DD-RSH-CAM gives a hafnium-for-zinc substitution (HfZn) in magnesium zinc selenide (MgZnSe2) (#115) (ordered alloy) a zero-phonon line for hole capture in charge state +1 of 2.36 eV, a relaxation energy for hole capture in charge state +1 of 0.41 eV, a mean phonon energy ħω for hole capture at q = +1 of 30 meV, a lower bound on the Huang–Rhys factor S for hole capture in charge state +1 of 13.9, a classical barrier for nonradiative hole capture in charge state +1 of 2.30 eV and an emission peak energy for radiative hole capture in charge state +1 of 1.94 eV.